Simulation summary

## tetragonal F$_{8}$Li$_{2}$Pu [I4/mmm, no. 139]
r2SCAN+U results
formation energy: -2.89 eV/atom

## BaNiCrS3 [Cmcm]
r²SCAN results
formation energy: -1.28 eV/atom

## monoclinic Ag$_{4}$Sb$_{3}$Te$_{8}$ [C2/m, no. 12]
r2SCAN+rVV10 results
formation energy: -0.03 eV/atom

## orthorhombic FeNi$_{4}$Y [Cmmm, no. 65]
r²SCAN results
formation energy: -0.28 eV/atom